Computed values

| Compound | Space group | System | Functional | Remark | Result |
|---|---|---|---|---|---|
| monoclinic HfO4Zr | No. 7 | F–Al defect pair (F_{O}–Al_{Hf}), polar orthorhombic phase, Hf and Zr in alternate (001) planes, charge 0, on the O site with 2 Hf at 2.04 to 2.13 Å and 1 Zr at 2.17 Å, atom: Hf with 6 O at 2.01 to 2.25 Å and 1 F at 2.39 Å, 2.4 Å from the defect | r2SCAN | - | Bader charge of Hf (ground state) 2.65 e; change in the Bader charge of Hf (from the perfect crystal) -0.01 e |
| bare monoclinic HfO2(-111) | - | surface Hf atom (bonded to 6 O, and to Cl of the adsorbate; 1.3 Å below the adsorbate-free surface's top heavy atom) beside reacted HCl (split into Cl (on Hf) and H (on O)), coverage 0.76 per nm² | r2SCAN on r2SCAN+rVV10 geometries | other products may be lower | Bader charge of Hf (ground state) 2.62 e; Bader charge of Hf (with the core hole, counting its charge) 2.74 e |
| silanol-terminated SiO2 (α-cristobalite, (101) face) with 4.9 single ≡Si–OH sites per nm² | - | Hf atom (in Cl2HfO; bonded to O and 2 Cl, and to 2 O of the surface) of the adsorbed product of the step O-HfCl3* + O → O-HfOCl2* + Cl (earlier: HfCl4 binds at O-H and loses Cl as HCl), coverage 0.61 per nm² | r2SCAN on r2SCAN+rVV10 geometries | the product may have lower forms | Bader charge of Hf (ground state) 2.49 e |